r2SCAN predicts that a substitutional gallium impurity at the titanium site in BaAg2TiF8 in #10 (1 in every 4 substituted) has a net spin moment of the cell of 1 μB and a largest spin moment on one atom of 0.118 μB.
EAM (force field) predicts that CoPt2Ni3 in #156 has a shear modulus (Hill average) of 59.50 GPa, a Young's modulus (Hill average) of 161.5 GPa, an elastic constant C11 of 282.3 GPa, an elastic constant C12 of 151.4 GPa, an elastic constant C13 of 131.9 GPa and an elastic constant C33 of 297.1 GPa.
LDA (VWN) predicts that the (1 0 0) surface of MgPd2 in #62 (10.9 Å slab) (remark: doubtful: it includes the strain energy of another functional's geometry) has a surface energy of 1.76 J/m2.
AM05 predicts that Nb2WSi3Ge3 in #5 has a density of states within about 0.4 eV of the Fermi level of 0.327 states/eV per atom.
r2SCAN predicts that the (001) surface of Ti6Ru5Ir in Immm (12.9 Å film) has a surface energy of 2.70 J/m2.
HSE06 gives the (1 0 0) surface of K2NaTiOF5 in #107 (8.8 Å slab) a mean distance to the nearest neighbour of 2.098 Å, a distance between the film's outermost nuclei of 8.352 Å and a shortest distance between two atoms of 1.680 Å.
rev-vdW-DF2 gives MoWPt6Cu4 in #139 a density of states within about 0.4 eV of the Fermi level of 0.645 states/eV per atom.
r2SCAN+D3(BJ) predicts that a neutral lanthanum vacancy (site 4 of 5) in La12Y3In in #123 (32-atom cell, chemical potentials of the pure elements) has a defect formation energy of 1.70 eV.
SCAN+rVV10 predicts that the (0001) surface of CrRh2 in #194 (12.7 Å slab) has a density of states within about 0.2 eV of the Fermi level of 0.716 states/eV per atom.
PBEsol predicts that Mn2FePtNi2 in #99 has an elastic constant C13 of 172.8 GPa, an elastic constant C33 of 245.4 GPa, an elastic constant C44 of 119.7 GPa, a largest spin moment on one atom of 3.489 μB, a Poisson's ratio (Hill average) of 0.314 and a longitudinal speed of sound in a polycrystal of 5.244 km/s.
r2SCAN predicts that a neutral thorium vacancy in BaThP2O8 in #15 (48 atoms per supercell) has a theoretical widest gap near the Fermi level of 4.895 eV and a theoretical gap between filled and empty levels of 0.094 eV.
MEAM (force field) gives the (1 0 0) surface of Mn5Co in #65 (5.2 Å slab) a surface energy of 1.68 J/m2.
AM05 gives Mg2HfZrSb4 in #10 a theoretical band gap of 0.00 eV.
r2SCAN gives the (1 0 0) surface of Pd3AsSe in #12 (15.3 Å slab) a surface energy of 0.55 J/m2.
optB88-vdW predicts that the (11-20) surface of BaSrPt2Ga2 in P-3m1 (10.9 Å film) has a work function of 3.34 eV.
HSE06 predicts that the (1 0 1) surface of Hf5PtZn4 in #123 (12.9 Å slab) has a density of states within about 0.2 eV of the Fermi level of 0.499 states/eV per atom.
HSE06+D3(BJ) predicts that a neutral Se vacancy (site 2 of 9) in Pt5SSe9 in P3m1 (60-atom cell, from the pure elements) (remark: doubtful: it includes the strain energy of another functional's geometry) has a defect formation energy of 2.56 eV.
revTPSS predicts that the (11-20) surface of LiBaBi in #194 (5.0 Å slab) has an electron affinity of 2.08 eV.
r2SCAN gives a neutral Cd-on-Al antisite in Cd4Al6O12S in I-43m (46-atom cell, from the pure elements) (remark: doubtful) a defect formation energy of 8.50 eV.
PET-OMAD-S (machine-learned potential) predicts that Si3Ge2Sn in #119 has a shear modulus (Hill average) of 33.37 GPa, a Young's modulus (Hill average) of 86.21 GPa, an elastic constant C11 of 122.4 GPa, an elastic constant C12 of 34.19 GPa, an elastic constant C13 of 51.54 GPa and an elastic constant C33 of 101.5 GPa.
rVV10 predicts that rock salt AmP has a net moment of 3.00 μB/atom.
PBEsol gives neutral antisite phosphorus on the arsenic sublattice (site 2 of 3) in Ga7P3As3Sb in #8 (42-atom cell, chemical potentials of the pure elements) (remark: doubtful: it relaxed to a cell whose proportions differ from the given one's by over 8%) a defect formation energy of -0.15 eV.
rVV10 gives InPbClI2 in Cmcm a hole mass (harmonic mean over directions) of 0.596 m_e, a shear modulus (Hill average) of 8.11 GPa, a Young's modulus (Hill average) of 21.74 GPa and a Poisson's ratio (Hill average) of 0.340.
r2SCAN gives a substitutional aluminum impurity at the tin site in Sc4Au3Sn in #166 (1 in every 4 substituted) a lattice constant a of 4.850 Å, a lattice constant c of 23.59 Å, a mean distance from the doped site to its 14 nearest neighbours of 3.077 Å and a change in volume per atom of -1.848 %.